Calculations on substitutional Ge on the Y site paired with an Y vacancy defect in cubic Y2O3 (Ia-3) (charge -1, spin 1/2, on the Y site with 6 O at a mean 2.28 Å and the Y site with 6 O at a mean 2.28 Å, about C1 symmetry, nucleus: Y with 6 O at 2.24 to 2.33 Å, 5.05 Å from the atom with the most spin) with PBEsol on HSE06 geometries (remark: this charge is never the stable one; the isotropic part lacks core polarization) yield an A_iso(⁸⁹Y) of -0.30 MHz and an A_dip(⁸⁹Y) (A∥ = A_iso + 2A_dip) of -0.60 MHz.